Relaxed structures from a DFT study of Bi on Si's site at the Frank partial of vacancy type in Si (Fd-3m)

They can include metastable forms and reference structures, such as a clean host or a free molecule. Learned potentials proposed many of the starting structures, and made any amorphous part.

The defect in the dipole's cell (BiSi615, charge -1), relaxed in r2SCAN:
616
Lattice="21.269 -20.057 -2.2998 19.0102 20.057 1.6686 0 0 15.3992" pbc="T T T"
Si 31.861 -7.061 -0.566
Si 34.039 -6.065 -0.587
Si 34.064 -3.677 -0.611
Si 29.578 -3.192 -0.61
Si 36.289 -2.791 -0.627
Si 29.715 -10.606 -0.451
Si 23 -13.386 -0.361
Si 23.031 -11.035 -0.365
Si 25.259 -10.168 -0.397
Si 25.293 -7.811 -0.398
Si 20.741 -7.297 -0.358
Si 27.481 -6.815 -0.441
Si 20.735 -4.989 -0.353
Si 27.507 -4.444 -0.424
Si 22.938 -4.216 -0.365
Si 18.599 -1.134 -0.366
Si 18.459 -17.276 -0.331
Si 20.725 -16.522 -0.343
Si 20.745 -14.172 -0.34
Si 16.187 -13.316 -0.3
Si 16.2 -10.953 -0.29
Si 18.483 -10.338 -0.328
Si 18.5 -8.019 -0.335
Si 14.018 -6.872 -0.288
Si 14.037 -4.54 -0.324
Si 16.343 -4.166 -0.342
Si 22.765 -1.934 -0.293
Si 11.755 -9.701 -0.187
Si 11.727 -7.316 -0.156
Si 24.874 -1.111 -0.224
Si 7.357 -6.043 -0.073
Si 24.859 1.157 -0.129
Si 7.391 -3.629 -0.036
Si 9.661 -2.883 -0.044
Si 2.821 -0.382 0.043
Si 27.143 1.391 0.023
Si 7.31 0.44 0.133
Si 9.546 -0.347 0.247
Si 30.74 0.359 1.035
Si 32.973 -0.428 1.178
Si 30.744 -3.911 1.314
Si 32.915 -2.873 1.295
Si 13.18 -1.363 1.279
Si 39.708 -0.38 1.301
Si 37.464 0.397 1.274
Si 30.73 -6.331 1.364
Si 15.458 -1.136 1.435
Si 30.613 2.927 1.415
Si 32.889 3.662 1.358
Si 32.922 6.083 1.41
Si 26.371 -13.26 1.536
Si 26.401 -10.885 1.523
Si 28.58 -9.886 1.481
Si 28.622 -7.499 1.473
Si 24.13 -7.141 1.535
Si 26.318 -3.864 1.525
Si 15.434 1.13 1.53
Si 28.536 7.431 1.544
Si 21.87 -17.287 1.578
Si 24.125 -16.489 1.57
Si 17.319 -14.122 1.616
Si 24.144 -14.127 1.561
Si 19.597 -13.421 1.589
Si 19.625 -11.082 1.592
Si 21.88 -10.316 1.564
Si 15.107 -10.091 1.643
Si 21.902 -7.983 1.562
Si 15.106 -7.746 1.63
Si 17.397 -7.24 1.593
Si 17.42 -4.942 1.583
Si 24.128 -4.813 1.552
Si 19.64 -4.226 1.575
Si 12.965 -3.65 1.599
Si 19.612 -1.92 1.567
Si 21.755 -1.151 1.627
Si 17.542 1.95 1.604
Si 26.259 6.918 1.626
Si 28.504 9.799 1.558
Si 24.079 10.984 1.623
Si 24.094 13.346 1.63
Si 12.833 -10.642 1.715
Si 26.079 -1.573 1.706
Si 21.709 1.15 1.677
Si 17.354 4.229 1.679
Si 23.913 4.195 1.681
Si 12.769 4.423 1.738
Si 26.206 4.583 1.682
Si 19.554 5.006 1.671
Si 19.545 7.313 1.677
Si 14.988 7.808 1.712
Si 21.783 8.042 1.66
Si 15.021 10.167 1.712
Si 21.798 10.36 1.653
Si 17.249 11.043 1.685
Si 17.281 13.395 1.679
Si 19.535 14.187 1.662
Si 19.566 16.537 1.667
Si 21.838 17.292 1.663
Si 8.407 -6.972 1.845
Si 10.656 -6.36 1.793
Si 10.661 -3.944 1.842
Si 23.852 1.919 1.776
Si 12.798 6.8 1.751
Si 10.56 10.595 1.761
Si 3.978 -3.55 1.913
Si 6.247 -2.797 1.905
Si 3.995 2.798 1.944
Si 10.691 3.145 1.933
Si 6.229 3.657 1.935
Si 6.239 6.048 1.909
Si 8.415 7.05 1.876
Si 6.195 -0.386 2.033
Si 27.69 0.137 2.011
Si 3.958 0.407 1.98
Si 10.565 0.681 2.228
Si 29.73 -0.672 2.916
Si 12.606 -0.115 3.147
Si 34.087 0.405 3.13
Si 34.053 -3.652 3.227
Si 29.596 -3.143 3.221
Si 36.286 -2.787 3.221
Si 36.324 -0.393 3.184
Si 31.868 -7.059 3.287
Si 34.041 -6.048 3.255
Si 34.03 2.821 3.266
Si 36.302 3.571 3.259
Si 29.718 -10.602 3.4
Si 27.485 -6.801 3.409
Si 27.518 -4.422 3.423
Si 16.454 -1.899 3.38
Si 29.618 3.987 3.365
Si 29.619 6.409 3.405
Si 31.865 7.027 3.352
Si 18.442 -17.276 3.508
Si 20.715 -16.523 3.501
Si 20.743 -14.172 3.509
Si 22.999 -13.385 3.488
Si 16.183 -13.32 3.549
Si 23.031 -11.033 3.484
Si 18.48 -10.34 3.522
Si 25.26 -10.163 3.453
Si 18.498 -8.021 3.515
Si 25.296 -7.804 3.452
Si 20.739 -7.299 3.492
Si 20.732 -4.992 3.497
Si 14.035 -4.544 3.524
Si 16.341 -4.168 3.507
Si 22.934 -4.218 3.486
Si 18.597 -1.136 3.482
Si 18.549 1.164 3.532
Si 14.225 1.586 3.45
Si 25.168 10.126 3.543
Si 27.434 10.708 3.491
Si 16.197 -10.957 3.559
Si 14.016 -6.878 3.561
Si 22.758 -1.938 3.557
Si 24.867 -1.117 3.626
Si 20.692 1.935 3.594
Si 27.314 3.679 3.584
Si 13.969 3.869 3.638
Si 20.637 4.241 3.599
Si 16.157 4.821 3.613
Si 22.847 4.966 3.604
Si 16.155 7.148 3.63
Si 22.883 7.265 3.584
Si 25.171 7.781 3.555
Si 18.381 7.996 3.606
Si 18.4 10.329 3.605
Si 13.882 10.882 3.645
Si 20.653 11.101 3.582
Si 13.914 13.255 3.633
Si 20.682 13.439 3.583
Si 16.136 14.136 3.607
Si 22.958 14.144 3.562
Si 16.162 16.5 3.599
Si 18.418 17.3 3.595
Si 11.757 -9.712 3.659
Si 11.727 -7.324 3.691
Si 24.84 1.15 3.725
Si 11.662 7.494 3.689
Si 11.701 9.882 3.681
Si 7.353 -6.032 3.779
Si 7.39 -3.621 3.817
Si 9.661 -2.879 3.809
Si 9.558 6.32 3.799
Si 2.821 -0.381 3.893
Si 0.575 0.393 3.866
Si 27.117 1.385 3.881
Si 7.367 2.875 3.863
Si 9.546 3.892 3.851
Si 7.312 0.44 3.983
Si 9.547 -0.348 4.096
Si 30.742 0.359 4.904
Si 32.977 -0.429 5.029
Si 32.922 -2.864 5.148
Si 13.18 -1.364 5.129
Si 37.46 0.396 5.122
Si 30.726 -6.321 5.209
Si 30.742 -3.889 5.153
Si 39.706 -0.379 5.15
Si 30.617 2.904 5.23
Si 32.886 3.656 5.21
Si 28.581 -9.884 5.33
Si 28.622 -7.495 5.321
Si 15.458 -1.136 5.285
Si 32.919 6.075 5.258
Si 21.87 -17.286 5.42
Si 24.125 -16.489 5.417
Si 24.144 -14.127 5.41
Si 19.597 -13.421 5.439
Si 26.372 -13.259 5.385
Si 19.625 -11.082 5.441
Si 26.402 -10.883 5.372
Si 21.88 -10.316 5.414
Si 21.901 -7.983 5.412
Si 17.396 -7.242 5.443
Si 24.13 -7.141 5.385
Si 17.418 -4.943 5.432
Si 24.129 -4.813 5.4
Si 19.637 -4.227 5.425
Si 26.32 -3.864 5.373
Si 12.965 -3.651 5.448
Si 19.609 -1.921 5.416
Si 15.434 1.129 5.38
Si 28.552 7.364 5.354
Si 28.517 9.753 5.383
Si 17.32 -14.122 5.464
Si 15.106 -10.093 5.493
Si 15.105 -7.748 5.48
Si 21.752 -1.151 5.477
Si 21.702 1.15 5.53
Si 17.543 1.949 5.454
Si 17.347 4.227 5.53
Si 23.942 4.186 5.516
Si 26.248 4.569 5.507
Si 19.543 5.006 5.523
Si 26.265 6.906 5.471
Si 19.543 7.313 5.527
Si 21.781 8.044 5.51
Si 21.796 10.363 5.504
Si 17.248 11.042 5.535
Si 24.076 10.986 5.473
Si 24.093 13.348 5.48
Si 17.281 13.395 5.53
Si 19.535 14.187 5.513
Si 19.566 16.537 5.518
Si 21.838 17.292 5.512
Si 12.832 -10.644 5.567
Si 10.657 -6.365 5.64
Si 26.07 -1.577 5.558
Si 23.844 1.913 5.631
Si 12.77 4.42 5.588
Si 12.798 6.796 5.6
Si 14.988 7.804 5.563
Si 15.022 10.163 5.564
Si 10.566 10.595 5.614
Si 8.41 -6.984 5.681
Si 10.661 -3.947 5.689
Si 8.418 7.052 5.726
Si 3.978 -3.55 5.763
Si 6.246 -2.795 5.757
Si 3.96 0.409 5.829
Si 4 2.801 5.794
Si 10.69 3.144 5.783
Si 6.233 3.659 5.785
Si 6.242 6.051 5.758
Si 6.196 -0.386 5.883
Si 27.689 0.125 5.858
Si 10.566 0.68 6.078
Si 29.727 -0.682 6.767
Si 36.324 -0.394 7.035
Si 12.607 -0.116 6.997
Si 34.088 0.404 6.981
Si 31.868 -7.067 7.128
Si 34.039 -6.049 7.105
Si 34.053 -3.654 7.078
Si 29.6 -3.152 7.075
Si 36.286 -2.788 7.071
Si 34.034 2.817 7.115
Si 36.305 3.57 7.109
Si 29.716 -10.605 7.248
Si 16.455 -1.898 7.23
Si 29.621 3.98 7.183
Si 31.864 7.024 7.2
Si 18.46 -17.275 7.35
Si 20.726 -16.52 7.346
Si 23.001 -13.383 7.338
Si 23.033 -11.031 7.333
Si 25.262 -10.162 7.303
Si 25.297 -7.803 7.301
Si 20.738 -7.3 7.342
Si 27.489 -6.8 7.261
Si 20.731 -4.993 7.346
Si 27.518 -4.421 7.273
Si 22.933 -4.22 7.335
Si 18.598 -1.136 7.333
Si 14.225 1.585 7.3
Si 29.619 6.402 7.255
Si 27.44 10.691 7.318
Si 20.746 -14.17 7.358
Si 16.185 -13.321 7.398
Si 16.197 -10.958 7.409
Si 18.481 -10.341 7.371
Si 18.498 -8.022 7.364
Si 14.017 -6.876 7.41
Si 14.035 -4.543 7.374
Si 16.342 -4.168 7.357
Si 22.754 -1.94 7.407
Si 18.547 1.164 7.384
Si 20.69 1.935 7.447
Si 27.318 3.669 7.43
Si 20.642 4.242 7.44
Si 22.856 4.964 7.433
Si 22.885 7.263 7.429
Si 25.174 7.777 7.399
Si 25.17 10.122 7.387
Si 20.653 11.101 7.433
Si 20.682 13.439 7.433
Si 22.958 14.144 7.412
Si 16.159 16.501 7.447
Si 18.416 17.3 7.443
Si 11.756 -9.708 7.509
Si 11.727 -7.321 7.541
Si 24.862 -1.12 7.479
Si 13.968 3.869 7.49
Si 16.156 4.819 7.467
Si 16.156 7.145 7.48
Si 11.665 7.489 7.538
Si 18.381 7.995 7.457
Si 11.705 9.875 7.53
Si 18.4 10.328 7.456
Si 13.88 10.885 7.492
Si 13.91 13.263 7.478
Si 16.136 14.137 7.456
Si 7.357 -6.045 7.624
Si 24.841 1.147 7.577
Si 9.559 6.318 7.649
Si 7.391 -3.63 7.663
Si 9.662 -2.884 7.656
Si 2.823 -0.381 7.741
Si 0.578 0.394 7.713
Si 27.121 1.373 7.729
Si 7.366 2.874 7.714
Si 9.547 3.89 7.702
Si 7.312 0.441 7.833
Si 9.547 -0.348 7.945
Si 30.735 0.342 8.752
Si 32.973 -0.436 8.877
Si 30.755 -3.933 8.991
Si 32.917 -2.88 9.003
Si 13.181 -1.365 8.979
Si 39.713 -0.381 8.998
Si 37.47 0.397 8.967
Si 30.619 2.898 9.045
Si 30.734 -6.345 9.053
Si 15.459 -1.136 9.135
Si 32.889 3.652 9.057
Si 32.921 6.073 9.105
Si 26.37 -13.262 9.236
Si 26.4 -10.888 9.223
Si 28.579 -9.89 9.179
Si 28.622 -7.505 9.172
Si 24.129 -7.144 9.234
Si 24.127 -4.816 9.249
Si 26.317 -3.871 9.223
Si 15.433 1.129 9.231
Si 28.546 7.389 9.188
Si 28.511 9.77 9.226
Si 21.866 -17.288 9.272
Si 24.123 -16.49 9.268
Si 17.321 -14.121 9.314
Si 24.143 -14.129 9.26
Si 19.598 -13.421 9.288
Si 19.626 -11.081 9.29
Si 21.881 -10.317 9.263
Si 15.11 -10.087 9.342
Si 21.901 -7.984 9.261
Si 15.107 -7.744 9.329
Si 17.399 -7.239 9.293
Si 17.421 -4.941 9.282
Si 19.64 -4.225 9.275
Si 12.966 -3.651 9.297
Si 19.611 -1.919 9.268
Si 21.754 -1.15 9.329
Si 17.541 1.95 9.305
Si 26.226 4.573 9.338
Si 26.264 6.909 9.318
Si 24.079 10.983 9.32
Si 24.095 13.345 9.328
Si 12.836 -10.639 9.416
Si 26.066 -1.584 9.409
Si 21.706 1.15 9.381
Si 17.355 4.228 9.38
Si 23.927 4.19 9.357
Si 12.769 4.422 9.439
Si 19.555 5.006 9.371
Si 19.545 7.313 9.377
Si 14.988 7.806 9.411
Si 21.784 8.041 9.358
Si 15.022 10.164 9.41
Si 21.799 10.36 9.352
Si 17.249 11.043 9.384
Si 17.282 13.395 9.378
Si 19.536 14.187 9.362
Si 19.567 16.537 9.366
Si 21.838 17.293 9.362
Si 8.411 -6.985 9.534
Si 10.657 -6.363 9.492
Si 10.662 -3.946 9.54
Si 23.849 1.917 9.482
Si 12.799 6.798 9.452
Si 10.564 10.589 9.457
Si 3.978 -3.551 9.611
Si 6.248 -2.799 9.604
Si 3.996 2.799 9.643
Si 10.691 3.144 9.634
Si 6.23 3.658 9.635
Si 6.24 6.049 9.608
Si 8.416 7.05 9.574
Si 6.196 -0.387 9.732
Si 27.687 0.114 9.713
Si 3.959 0.407 9.679
Si 10.566 0.68 9.928
Si 29.705 -0.811 10.553
Si 12.607 -0.116 10.846
Si 34.102 0.392 10.822
Si 34.043 -6.064 10.948
Si 34.068 -3.677 10.918
Si 29.576 -3.23 10.895
Si 36.293 -2.791 10.919
Si 36.338 -0.398 10.877
Si 34.067 2.815 10.946
Si 36.327 3.569 10.948
Si 29.541 4.079 10.886
Si 31.866 -7.062 10.986
Si 31.872 7.032 11.044
Si 29.717 -10.605 11.099
Si 27.472 -6.831 11.109
Si 27.502 -4.467 11.12
Si 16.456 -1.898 11.081
Si 29.616 6.451 11.086
Si 18.448 -17.28 11.207
Si 20.718 -16.525 11.201
Si 20.742 -14.175 11.209
Si 22.996 -13.39 11.188
Si 23.027 -11.04 11.183
Si 18.491 -10.329 11.222
Si 25.254 -10.175 11.153
Si 18.505 -8.012 11.214
Si 25.287 -7.821 11.151
Si 20.745 -7.293 11.192
Si 20.737 -4.986 11.197
Si 14.036 -4.542 11.224
Si 16.343 -4.167 11.207
Si 22.939 -4.214 11.186
Si 18.598 -1.135 11.184
Si 18.548 1.165 11.234
Si 14.224 1.585 11.151
Si 25.175 7.778 11.249
Si 25.171 10.123 11.238
Si 27.44 10.69 11.173
Si 16.201 -13.295 11.251
Si 16.209 -10.936 11.26
Si 14.018 -6.876 11.261
Si 22.761 -1.934 11.259
Si 24.87 -1.113 11.332
Si 20.691 1.936 11.296
Si 27.285 3.685 11.263
Si 13.97 3.87 11.339
Si 20.649 4.242 11.293
Si 16.159 4.821 11.314
Si 22.865 4.965 11.29
Si 16.155 7.148 11.33
Si 22.886 7.263 11.28
Si 18.382 7.996 11.306
Si 18.401 10.329 11.305
Si 13.882 10.882 11.339
Si 20.654 11.1 11.281
Si 13.914 13.255 11.323
Si 20.682 13.438 11.282
Si 16.137 14.135 11.305
Si 22.959 14.143 11.261
Si 16.163 16.498 11.294
Si 18.419 17.3 11.292
Si 11.759 -9.709 11.359
Si 11.727 -7.322 11.391
Si 24.86 1.155 11.424
Si 11.662 7.494 11.388
Si 11.701 9.882 11.38
Si 7.357 -6.043 11.475
Si 7.391 -3.628 11.513
Si 9.661 -2.882 11.508
Si 9.558 6.32 11.499
Si 2.821 -0.382 11.592
Si 0.576 0.392 11.565
Si 27.145 1.384 11.577
Si 7.366 2.874 11.563
Si 9.545 3.892 11.551
Si 7.312 0.439 11.683
Si 9.546 -0.349 11.796
Si 30.782 -0.029 12.527
Si 33.057 -0.52 12.718
Si 32.955 -2.92 12.849
Si 13.18 -1.364 12.829
Si 37.463 0.393 12.822
Si 30.72 -6.325 12.909
Si 30.739 -3.899 12.854
Si 39.709 -0.381 12.85
Si 33.066 3.727 12.903
Si 28.578 -9.89 13.03
Si 28.621 -7.506 13.021
Si 15.459 -1.136 12.985
Bi 30.547 2.802 13.012
Si 32.94 6.116 12.958
Si 21.866 -17.288 13.124
Si 24.122 -16.491 13.118
Si 24.142 -14.13 13.11
Si 19.6 -13.419 13.14
Si 26.369 -13.263 13.085
Si 19.627 -11.08 13.141
Si 26.4 -10.889 13.072
Si 21.882 -10.315 13.114
Si 21.903 -7.982 13.112
Si 17.401 -7.236 13.143
Si 24.131 -7.142 13.084
Si 17.423 -4.939 13.133
Si 24.133 -4.813 13.099
Si 19.642 -4.223 13.125
Si 26.325 -3.869 13.071
Si 12.966 -3.651 13.148
Si 19.613 -1.918 13.118
Si 15.433 1.129 13.081
Si 28.548 7.384 13.055
Si 28.515 9.764 13.082
Si 17.324 -14.119 13.167
Si 15.112 -10.08 13.194
Si 15.11 -7.738 13.181
Si 21.756 -1.148 13.179
Si 21.711 1.153 13.228
Si 17.542 1.951 13.155
Si 17.354 4.229 13.229
Si 23.945 4.192 13.215
Si 26.249 4.581 13.205
Si 19.554 5.006 13.221
Si 26.263 6.916 13.172
Si 19.545 7.313 13.226
Si 21.784 8.042 13.208
Si 21.798 10.36 13.202
Si 17.248 11.042 13.234
Si 24.079 10.984 13.171
Si 24.094 13.346 13.178
Si 17.28 13.395 13.229
Si 19.535 14.186 13.212
Si 19.567 16.536 13.216
Si 21.838 17.291 13.211
Si 12.838 -10.628 13.269
Si 10.658 -6.364 13.34
Si 26.085 -1.577 13.256
Si 23.856 1.919 13.327
Si 12.769 4.421 13.288
Si 12.796 6.799 13.301
Si 14.987 7.807 13.262
Si 15.02 10.166 13.262
Si 10.563 10.595 13.313
Si 8.411 -6.984 13.384
Si 10.662 -3.948 13.39
Si 8.416 7.05 13.425
Si 3.977 -3.551 13.462
Si 6.247 -2.798 13.455
Si 3.959 0.407 13.529
Si 3.996 2.799 13.493
Si 10.689 3.145 13.483
Si 6.229 3.657 13.485
Si 6.24 6.049 13.458
Si 6.195 -0.388 13.582
Si 27.712 0.126 13.556
Si 10.565 0.68 13.778
Si 29.721 -0.755 14.47
Si 36.326 -0.396 14.736
Si 12.607 -0.115 14.696
Si 34.09 0.398 14.678
Si 34.072 2.819 14.832
Si 36.331 3.571 14.82
Si 16.456 -1.897 14.93
Si 31.872 7.046 14.908
Si 14.224 1.586 15
Si 29.602 6.528 15.01
Si 27.44 10.692 15.026
Si 18.55 1.166 15.083
Si 20.694 1.937 15.144
Si 20.649 4.243 15.141
Si 29.507 4.19 15.139
Si 22.863 4.966 15.139
Si 22.885 7.264 15.131
Si 25.173 7.782 15.102
Si 25.17 10.125 15.089
Si 20.654 11.1 15.132
Si 20.682 13.438 15.133
Si 22.959 14.143 15.111
Si 16.162 16.499 15.147
Si 18.418 17.299 15.143
Si 27.258 3.702 15.17
Si 13.97 3.87 15.188
Si 16.159 4.821 15.164
Si 16.155 7.148 15.179
Si 11.661 7.493 15.239
Si 18.382 7.996 15.156
Si 11.701 9.88 15.231
Si 18.4 10.328 15.155
Si 13.879 10.884 15.192
Si 13.909 13.26 15.179
Si 16.135 14.136 15.157
Si 9.557 6.319 15.349
Si 0.576 0.392 15.415
Si 7.363 2.873 15.413
Si 9.545 3.891 15.401
